Computed values

Task: estimate the DFT-HSE06 result for Hg1 Rb1 Sb1 [P63/mmc, #194].
Answer: computed band gap with spin-orbit coupling 0.31 eV

Q: What does DFT-r2SCAN give for Ca3Ir2Cu2Si4 [Immm]?
A: The computed band gap with spin-orbit coupling is 0.00 eV.

Q: What does DFT-r2SCAN give for Al4 Hf1 La1 Ni2 [Amm2, #38]?
A: The computed band gap with spin-orbit coupling is 0.00 eV.

Task: estimate the DFT-r2SCAN result for Au2 Ce1 In4 [Pnma, #62].
Answer: computed band gap with spin-orbit coupling 0.00 eV